Computed values

## vacuum-separated HfO2 (110) slab containing 6 cation planes and constructed from the tetragonal structure (space group P42/nmc), indices for (a, b, c) = (3.6, 3.6, 5.2) Å, substitutional NH on O sites, 2 per 26 Å² on each side
r²SCAN+rVV10 results
remark: not checked against measurements; it may have no barrier to the lower form; the bare film was held to its symmetry; only metastable
reaction energy ΔE per replacement of O with NH on the pristine film, consuming NH3 and releasing H2O (negative if favourable): 0.975 eV

## Pca2_1 ZrO2 (001) slab in vacuum (2 cation layers), bulk P ∥ c, 1×2 cell, 1 × (O²⁻ addition at the +P face, O²⁻ removal at the −P face) per 53 Å² cell, ±P as cut
PBEsol on r²SCAN+rVV10 geometries results
remark: not checked against measurements; the film left that phase as it relaxed, and what it became depends on the search; rough, as the bare film leaves this phase
per-pair energy of adding charges to the surfaces of the bare film (negative means energetically favourable): 0.091 eV